Computed values

- hydroxylated monoclinic HfO2(-111), with 2.3 terminal OH, 2.3 bridging OH and 2.3 H2O per nm², reaction O-H* + MoO2Cl2 → O-MoO2Cl* + HCl (first ligand exchange), 1.31 nm² cell: r²SCAN+rVV10 (remark: other bonds change too; the saddle covers only part of the step; charges from the smooth valence density) atoms-in-molecules (Bader) charge on the reacting oxygen in the activated complex -1.26 e, atoms-in-molecules (Bader) charge on the reacting hydrogen in the activated complex 0.63 e, atoms-in-molecules (Bader) charge on the reacting molybdenum in the activated complex 2.63 e, atoms-in-molecules (Bader) charge on the reacting chlorine in the activated complex -0.72 e